Crystal; Space group; Case; Functional; Remark; Result; experiment
HfO2; Pca21; +0.75% biaxial strain in the (001) plane; PBE; -; conduction-band effective mass 1.94 m_0; -
Pb4S2SeTe; Pmm2; P = 2 GPa; r²SCAN; -; computed Eg 0.31 eV; -
TiSi2O6; C222; ordered, space group P2, 33% unlike pairs; SCAN; doubtful: it includes the strain energy of another functional's geometry; formation energy -3.10 eV per atom; -
As; Pm-3m; -; r²SCAN; -; "density 6.239 g/cc; mean nearest-neighbor separation 2.712 Å; unit-cell edge length a 2.712 Å; mean bond length between the As site and its 6 nearest neighbours 2.712 Å"; As (trigonal, R-3m): density = 5.7 g/cm³ (298 K)
Tm2Co3Al9; Cmcm; -; PBE; -; formation energy -0.56 eV per atom; -
GeBiSbSe4; -; sheet; PBE; doubtful: it includes the strain energy of another functional's geometry; formation energy -0.25 eV per atom; -
ordered W0.5Mo0.5O3; P4mm; +1.5% equibiaxial strain in (001); PBE; doubtful; minimum optical phonon frequency ω_min at the Γ point (imaginary modes negative) -427.7 1/cm; -
B2 CsBr; -; -; PET-OMat-S (machine-learned potential); -; volume per atom 42.4 Å³/atom; -